Calculated properties

Mg₅Ag₉ [Pmma, orthorhombic] by DFT-r2SCAN -> formation energy -0.15 eV/atom
Sr4Bi2ScInO12 [P-1], (001) surface, against: water by band alignment in G0W0 (on r²SCAN's bands) (remark: from the mean of two faces 1.7 eV apart; about 1.5 eV more on a face of like energy; a learned potential puts a cut that couldn't be used 0.10 J/m² lower) -> ionisation energy by G0W0 6.40 eV, electron affinity by G0W0 3.07 eV, margin for making oxygen at pH 7 by G0W0 1.15 eV
Sc₃RuC₄ [Immm, orthorhombic], (1 0 0)-oriented surface by DFT-r2SCAN -> surface energy 2.26 J/m2
PaPdGa4Sb [P4/mmm] by DFT-r2SCAN -> formation energy -0.43 eV/atom
CuInSnS₄ thiospinel [Imma, orthorhombic], neutral vacancy on the copper sublattice, in the copper-rich limit by DFT-r2SCAN -> formation energy 1.14 eV
Yb₂HfTa₂C₅ [P2/m, monoclinic] by DFT-r2SCAN -> formation energy -0.64 eV/atom
Sc₁₀C₃O₈ [P1̄, triclinic] by DFT-r2SCAN -> formation energy -2.77 eV/atom
Ba₆Ge₂O [P2₁/c, monoclinic] by the study of doping limits (r²SCAN, against HSE06's band edges) -> n-type doping limit below the conduction-band bottom -0.35 eV, p-type doping limit above the valence-band top 0.24 eV
NiCuSb2 [Pmma] by DFT-r2SCAN -> formation energy -0.10 eV/atom
Hf₂Re [Cmcm, orthorhombic], (0 1 1)-oriented surface by DFT-r2SCAN -> work function 3.83 eV
Cs₁₈Ti₄O₁₇ [P1̄, triclinic], oxygen interstitial by MS2 -> change of the cell's net moment with one O atom added 0.00 μB
K₂LaCo₄Ge₄ [I4/mmm, tetragonal] by r²SCAN+rVV10 -> net magnetic moment 0.00 μB/atom